First-principles data

ZnSnPAs (I212121) by mBJ => theoretical smallest direct gap 1.187 eV
HfZr3O8 (C222, No. 21), +3% biaxial strain in the (100) plane by HSE06@PBE => theoretical smallest direct gap 6.171 eV
TaSbO5 (I4mm) by MS2 => theoretical smallest direct gap 2.147 eV
ice VIII (H2O) (I41/amd), +5.4% shear strain between [110] and [001] by PBE+D3 => theoretical smallest direct gap 5.647 eV; vs measured: unstrained H2O (ice, P63/mmc): optical gap = 7.4 eV (ultraviolet absorption edge)
AlCd2InO5 (P63/mmc, No. 194) by PBE0 => theoretical smallest direct gap 2.394 eV
LaTaO4 (P2/c, No. 13), on the lattice of YTaO4 by r2SCAN => theoretical smallest direct gap 4.783 eV
InAl4BN6 (P3m1, No. 156) by HSE06 => theoretical smallest direct gap 2.412 eV
Al3PAs2 (I-4m2, No. 119), -1.5% uniaxial strain along [100] by HSE06@PBE => theoretical smallest direct gap 2.462 eV